Computed values

crystal, case, functional, remark, result
"dehydrated amorphous SiO2 with strained, exposed Si sites and 1.4 free OH/nm²", "surface O atom (bonded to Si, and to Si of the adsorbate; 0.8 Å below the adsorbate-free surface's top heavy atom) beside reacted Si(nPr)Cl3 (split into C3H7Cl2Si (on O) and Cl (on Si)), coverage 0.69 × 10¹⁴ cm⁻²", r2SCAN ΔSCF on r2SCAN+rVV10 geometries, "its lab check passed, but had no case like this; one small patch, and a learned potential made the glass; the surface is metastable, as it has a lower form; other products may be lower", "O 1s BE (vs. E_vac of the adsorbate-free surface, one-point calibration to experiment) 538.01 eV; O 1s binding energy shift relative to the substrate peak -0.16 eV; O 1s CLS in the initial-state approximation, relative to the substrate peak 0.04 eV; O 1s final-state shift vs. the substrate line -0.20 eV"
hydroxylated m-HfO2(-111) slab with 2.3 singly coordinated and 2.3 bridge-bonded OH groups per nm² of surface, "O atom (bonded to N, and to Hf of the surface) of intact adsorbed N2O, coverage 0.76 × 10¹⁴ cm⁻²", r2SCAN ΔSCF on r2SCAN+rVV10 geometries, "its lab check passed, but had no case like this; less sure, as electrons probably drifted into a level that the hole pulls down", "O 1s BE (vs. E_vac of the adsorbate-free surface, one-point calibration to experiment) 540.76 eV; O 1s binding energy shift relative to the substrate peak 5.56 eV; O 1s final-state shift vs. the substrate line 1.77 eV"